Calculated properties

Q: What does LDA give for a neutral indium vacancy in BiIn₂P [I4̄2d] (32-atom host supercell, chemical potentials taken from the elemental phases) (remark: doubtful: it includes the strain energy of another functional's geometry)?
A: The formation enthalpy is 2.53 eV.

Task: estimate the PET-OMat-S (machine-learned potential) result for a neutral indium vacancy in In₂STe₂ [Cm] (35-atom host supercell, chemical potentials taken from the elemental phases) (remark: doubtful: the cell, or its vacuum, may be too small for this result).
Answer: formation enthalpy 2.54 eV